MnRuO4 (I4_1md)
functional: HSE06 hybrid DFT
calculated band-gap energy: 1.2 eV

GdWRu4Si3 (P4/nmm)
functional: r2SCAN meta-GGA
maximum magnetic moment on an individual atom: 7.06 μB
net magnetization: 0.00 T
magnitude of the spin polarization at the Fermi level: 0.0 %
energy advantage of parallel spin alignment over the best alternative arrangement: -2 meV per magnetic atom